vdW-DF2 run on dimethylaluminium isopropoxide adsorbed on bare copper (100), molecularly adsorbed at 0.99 per nm² finished: shortest bond from adsorbate Al to surface Cu = 2.77 Å
rev-vdW-DF2 run on Al(C2H5)2(dmap) adsorbed on Al/Cu-terminated η2-CuAl(001) (axes b < c < a), dmap: 1-dimethylamino-2-propoxide finished: shortest bond from adsorbate Al to surface Cu = 2.40 Å, shortest bond from adsorbate Al to surface Al = 2.72 Å, shortest bond from adsorbate C to surface Al = 2.30 Å, shortest bond from adsorbate O to surface Al = 1.91 Å, shortest bond from adsorbate N to surface Al = 2.20 Å, longest Al-C bond length within the adsorbate = 2.14 Å
rev-vdW-DF2 run on Al(CH3CH(CH2)CH3)2(Me-amd) adsorbed on Al/Cu-terminated θ-CuAl2(101), Me-amd: N,N'-dimethylacetamidinate finished: shortest bond from adsorbate Al to surface Cu = 2.56 Å, shortest bond from adsorbate N to surface Al = 1.92 Å, Al-C bond length within the adsorbate = 2.01 Å, longest C-C bond length within the adsorbate = 1.54 Å, longest C-N bond length within the adsorbate = 1.47 Å, Al-N bond length within the adsorbate = 2.00 Å